1. hydroxylated m-HfO₂(1̄11), OH_t = 2.3 nm⁻² and OH_br = 2.3 nm⁻² (t = terminal, br = bridging), reaction O-Hf(C5H5)(NMe2)2* + H2O → O-Hf(C5H5)(NMe2)(OH)* + HNMe2 (co-reactant's ligand exchange; following O-H* + HfCp(NMe2)3 → O-Hf(C5H5)(NMe2)2* + HNMe2; the grafted Hf is bonded to two O of the surface), lateral cell area of 1.31 nm²: rev-vdW-DF2//r2SCAN+rVV10 (remark: not checked against measurements) adsorption energy prior to reaction, negative for binding -1.17 eV, reaction energy with both reactants and products at infinite separation -1.07 eV, ΔE_rxn from the separated reactants to the adsorbed products, prior to desorption -0.03 eV
2. Mo(110)-(2×1)-O surface (0.5 ML, threefold hollow sites), reaction MeOH → OMe* + H* (dissociative adsorption), lateral cell area of 1.12 nm²: rev-vdW-DF2//r2SCAN+rVV10 (remark: not checked against measurements) adsorption energy prior to reaction, negative for binding -0.86 eV, reaction energy relative to the separated reactants -0.82 eV, energy of the product at the best site found, relative to the separated reactants -1.92 eV
3. amorphous SiO2 with 4.1 F per nm², ligand transfer F* + Hhfac → hfac* + HF, which hands hfac to a top Si atom (originally bonded to 3 O and 1 F), 1.45 nm² cell: HSE06-D3(BJ)//r2SCAN+rVV10 (remark: not checked against measurements; one patch of a glass that a learned potential made) pre-reaction adsorption energy, negative for a bound state -0.60 eV, energy of the separated products relative to the separated reactants 0.78 eV, ΔE_rxn (separated reactants → adsorbed products, before desorption) 0.49 eV, energy to desorb the gaseous product 0.28 eV
4. AlN(10-10), with one NH2 on each top Al and one H on each top N, reaction N-H* + Sn(NMe2)4 → N-Sn(NMe2)3* + HNMe2 (first ligand exchange), 0.93 nm² cell: HSE06-D3(BJ)//r2SCAN+rVV10 (remark: not checked against measurements) adsorption energy prior to reaction, negative for binding -0.94 eV, reaction energy with both reactants and products at infinite separation -0.58 eV, reaction energy for the lowest-energy site found, between separated reactants and separated products -0.89 eV, ΔE_rxn from the separated reactants to the adsorbed products, prior to desorption -0.55 eV, desorption energy of the volatile product -0.03 eV
5. (111) surface of silicon with every outermost atom terminated by a single hydrogen atom, etch step (*Si)3SiCl + H2O(g) → (*Si)2SiCl(OH) + *SiH (H2O breaking the Si-Si back bond), 1.15 nm² slab model: HSE06-D3(BJ)//r2SCAN+rVV10 (remark: not checked against measurements) pre-reaction adsorption energy (negative = favorable) -0.15 eV, reaction energy from separated reactants to product 0.22 eV
6. bare C54-TiSi2(001), etch step CH3Cl(g) → CH3 (on 1 Ti) + Cl (on 1 Ti) (CH3Cl breaking its C-Cl bond), A = 1.57 nm² per surface cell: r2SCAN+rVV10 (remark: not checked against measurements; the surface is metastable, as it has a lower form) pre-reaction adsorption energy, negative for a bound state -0.80 eV, reaction energy from the separated reactants to the product -2.61 eV
7. otherwise H-covered InN(0001), reaction NH3(g) + CH3* → NH2* + CH4(g) (exchange with a surface group; the molecule's H atom bonds to the surface group's C atom, and the rest of the molecule stays on the surface) at a surface In atom, H on three top atoms in four, a neighbouring In bears H, 1.30 nm² cell: ωB97M-V//r2SCAN+rVV10 (remark: not checked against measurements) adsorption energy prior to reaction, negative for binding -1.68 eV, reaction energy with both reactants and products at infinite separation -0.81 eV, ΔE_rxn from the separated reactants to the adsorbed products, prior to desorption -1.21 eV, desorption energy of the volatile product 0.40 eV
8. uncovered GaN (101̄0) crystal face, etch step CH3F(g) → CH3 (on 1 N) + F (on 1 Ga) (CH3F breaking its C-F bond), 0.99 nm² slab model: r2SCAN+rVV10 (remark: not checked against measurements) pre-reaction adsorption energy (negative = favorable) -0.68 eV, reaction energy from separated reactants to product -2.94 eV
9. hydroxylated α-Al₂O₃(0001) surface (15.3 bridging OH nm⁻²), reaction O-H* + AlBr3 → O-AlBr2* + HBr (first ligand exchange), lateral cell area of 1.37 nm²: r2SCAN+rVV10 (remark: not checked against measurements) adsorption energy prior to reaction, negative for binding -2.98 eV, reaction energy with both reactants and products at infinite separation -1.57 eV, reaction energy for the lowest-energy site found, between separated reactants and separated products -1.64 eV, ΔE_rxn from the separated reactants to the adsorbed products, prior to desorption -2.14 eV, desorption energy of the volatile product 0.57 eV
10. bilayer-stepped 4H-SiC(0001), otherwise H-saturated, reaction H(g) + CH3* → CH2* + H2(g) (abstraction by a radical) at a surface C atom at a step's edge, neighbouring C atom carrying H, lateral cell area 2.62 nm²: ωB97M-V//r2SCAN+rVV10 with a CCSD(T) cluster correction (remark: not checked against measurements) adsorption energy prior to reaction, negative for binding 0.04 eV, reaction energy with both reactants and products at infinite separation -0.38 eV, ΔE_rxn from the separated reactants to the adsorbed products, prior to desorption -0.41 eV, desorption energy of the volatile product 0.04 eV
11. Si(001) surface with a 2×1 surface unit cell and Cl termination, reaction PH3(g) + Cl* → PH2* + HCl(g) (exchange with a surface group; the two bonds swap partners) at a surface Ge atom next to Si, lateral cell area of 2.36 nm²: RPBE//r2SCAN+rVV10 (remark: not checked against measurements) adsorption energy prior to reaction, negative for binding 0.06 eV, reaction energy with both reactants and products at infinite separation 0.29 eV, ΔE_rxn from the separated reactants to the adsorbed products, prior to desorption 1.34 eV
12. a-Si₃N₄ (NH₂ areal density = 4.3 nm⁻², NH areal density = 4.3 nm⁻²), etch step (*N)3SiF + H2O(g) → (*N)2SiF(OH) + *NH (H2O breaking the Si-N back bond), cleavage of the 1.74 Å bond of the Si initially coordinated by F at 1.61 Å and N at 1.74, 1.74 and 1.75 Å, cell area 1.16 nm²: r2SCAN+rVV10 (remark: not checked against measurements; one patch of a glass that a learned potential made; one site of one small amorphous model; the surface is metastable, as it has a lower form) pre-reaction adsorption energy (negative = favorable) -0.62 eV
13. fluorinated beta-Ga₂O₃(010), 11.6 F/nm², ligand transfer F* + SiCl4 → Cl* + SiFCl3, which hands Cl to a top Ga atom (originally bonded to 3 F and 2 O; already with 1 Cl in place of as many F), A = 1.37 nm² per surface cell: HSE06-D3(BJ)//r2SCAN+rVV10 (remark: not checked against measurements; the surface is metastable, as it has a lower form) pre-reaction adsorption energy, negative for a bound state -0.64 eV, energy of the separated products relative to the separated reactants -0.60 eV, ΔE_rxn (separated reactants → adsorbed products, before desorption) -1.20 eV, energy to desorb the gaseous product 0.59 eV
14. clean strained Ge(001)-(2×1), ε_∥ = −1.5%, reaction Ge2H6(g) → GeH3* + GeH3* (dissociative adsorption; the two halves go to facing atoms of two dimer rows) at whichever two nearby dimer atoms give the lowest path (bare Ge and bare Ge), lateral cell area of 2.48 nm²: RPBE//r2SCAN+rVV10 (remark: not checked against measurements) adsorption energy prior to reaction, negative for binding 0.14 eV, reaction energy relative to the separated reactants -0.55 eV, energy of the product at the best site found, relative to the separated reactants -1.01 eV
15. fluorinated w-ZnO(101̄0) (11.9 F/nm²), ligand transfer F* + TiCl4 → Cl* + TiFCl3, which hands Cl to a top Zn atom (originally bonded to 4 F and 1 O), A = 1.34 nm² per surface cell: rev-vdW-DF2//r2SCAN+rVV10 (remark: not checked against measurements; a ligand has nearly transferred in the adsorbed state; the surface is metastable, as it has a lower form) pre-reaction adsorption energy, negative for a bound state -0.84 eV
16. clean Cu(111) surface, etch step HCl(g) → Cl (on 3 Cu) + H (on 3 Cu) (HCl breaking its H-Cl bond), A = 0.88 nm² per surface cell: r2SCAN+rVV10 (remark: not checked against measurements) pre-reaction adsorption energy, negative for a bound state -0.24 eV, reaction energy from the separated reactants to the product -1.65 eV
17. InP(100)-(2×2), ending in P dimers with one H each, etch step *PH + HF(g) → F (on 2 In) + *PH-H (HF splitting its H-F bond), A = 1.39 nm² per surface cell: ωB97M-V//r2SCAN+rVV10 (remark: not checked against measurements) pre-reaction adsorption energy, negative for a bound state -0.34 eV, reaction energy from the separated reactants to the product -0.58 eV
18. H-covered Si(001)-2×1, with one P atom just under the site, reaction SiCl2(g) + H* → SiHCl2* (insertion in a surface bond) at a surface Si atom, 2.36 nm² cell: HSE06-D3(BJ)//r2SCAN+rVV10 (remark: not checked against measurements; its electronic state is in doubt) adsorption energy prior to reaction, negative for binding -0.92 eV
19. amorphous InGaZnO₄ with 6.9 OH/nm², reaction O-Hf(NMe2)3* + H2O → O-Hf(NMe2)2(OH)* + HNMe2 (co-reactant's ligand exchange; following O-H* + Hf(NMe2)4 → O-Hf(NMe2)3* + HNMe2; the grafted Hf is bonded to one O and one OH of the surface), lateral cell area of 1.16 nm²: HSE06-D3(BJ)//r2SCAN+rVV10 (remark: not checked against measurements; one patch of a glass that a learned potential made) adsorption energy prior to reaction, negative for binding -1.07 eV, reaction energy for the lowest-energy site found, between separated reactants and separated products -1.04 eV
20. clean, fully strained Si₀.₇₅Ge₀.₂₅(001)-2×1, lattice-matched in plane to Si (strain −1.0%), reaction SiH2Cl2(g) → SiHCl2* + H* (dissociative adsorption) at the two atoms of one dimer (bare Si and bare Si), lateral cell area of 2.36 nm²: HSE06-D3(BJ)//r2SCAN+rVV10 (remark: not checked against measurements; one random arrangement of the alloy) adsorption energy prior to reaction, negative for binding -0.58 eV, reaction energy relative to the separated reactants -2.56 eV
21. tetragonal SrTiO₃(001) (clean, TiO₂-terminated), etch step CH3Cl(g) → CH3 (on 1 O) + Cl (on 1 Ti) (CH3Cl breaking its C-Cl bond), A = 1.21 nm² per surface cell: ωB97M-V//r2SCAN+rVV10 (remark: not checked against measurements) pre-reaction adsorption energy, negative for a bound state -0.67 eV, reaction energy from the separated reactants to the product -1.53 eV
22. bare Si(001)-2×1 surface, reaction Si2H6(g) → Si2H5* + H* (dissociative adsorption; Si2H5 goes to the Sb atom and H to the Si atom) at the two atoms of one dimer (bare Si and bare Sb), lateral cell area of 2.36 nm²: HSE06-D3(BJ)//r2SCAN+rVV10 (remark: not checked against measurements) adsorption energy prior to reaction, negative for binding -0.83 eV, energy of the product at the best site found, relative to the separated reactants -1.27 eV
23. hydroxylated monoclinic ZrO2(-111), with 4.5 bridging OH per nm², reaction O-HfCl3* + H2O → O-HfCl2(OH)* + HCl (co-reactant's ligand exchange; following O-H* + HfCl4 → O-HfCl3* + HCl; the grafted Hf is bonded to two O and one OH of the surface), 1.33 nm² cell: HSE06-D3(BJ)//r2SCAN+rVV10 (remark: not checked against measurements) adsorption energy prior to reaction, negative for binding -1.36 eV, reaction energy with both reactants and products at infinite separation 0.57 eV, reaction energy for the lowest-energy site found, between separated reactants and separated products 0.16 eV